Calculated properties

Rb2Y2USe6 (#12) / r2SCAN+rVV10 / electron mass (along a) 4.9 m_e / electron mass (along b) 6.5 m_e
Fe3ZnAl4 (P4/mmm) / r2SCAN / quadrupole coupling size (Al) 2.26 MHz / highest NQR line (Al) 0.617 MHz
CdPuO4 (#65) / r2SCAN shifted to the HSE06 gap / calculated onset above band gap 0.00 eV / onset of direct absorption at 10 per μm 2.41 eV / direct absorption at 589 nm 0.00 per μm / efficiency of an ideal solar cell 0.5 μm thick by direct absorption 14.2 %
BaCu2CoSe4 (#40) / r2SCAN / quadrupole coupling size (Cu) 12.9 MHz / highest NQR line (Cu) 6.46 MHz / field gradient Vzz (Co) -1.96 ×10²¹ V/m² / field gradient's asymmetry (Co) 0.47 / quadrupole coupling size (Co) 19.9 MHz / highest NQR line (Co) 4.16 MHz